Crystal & Symmetry & Case & Functional & Remark & Result \\
\hline
Au2TiZr5 & P-4m2 & 197Au Mössbauer spectrum & DFT (r2SCAN) & - & quadrupole splitting (Au) -0.17 mm/s; field gradient Vzz (Au) -1.61 ×10²¹ V/m²; field gradient's asymmetry (Au) 0.20 \\
silver gallium telluride (AgGaTe2) & I-42d & Mn_Ga defect, in the growth that favours it most & r2SCAN+rVV10 with HSE06 band edges & further charges may be stable & formation energy with Fermi level at valence band top (charge 0) 0.72 eV; formation energy with Fermi level at valence band top (charge -1) 0.75 eV \\